Calculations on Cr at the Si position in low quartz (silicon dioxide) (charge 0, spin 1, about C2 symmetry, nucleus: O with 2 Si at 1.61 Å, 3.53 Å from the atom with the most spin, mean of 2 alike) with PBEsol on HSE06 geometries yield an isotropic hyperfine interaction with the oxygen-17 nucleus of -1.00 MHz, an anisotropic ¹⁷O hyperfine coupling constant b (A∥ = a + 2b) of -0.28 MHz, a CQ(¹⁷O) of -5.14 MHz and an atomic spin population (Voronoi partitioning) of 0.002 electrons.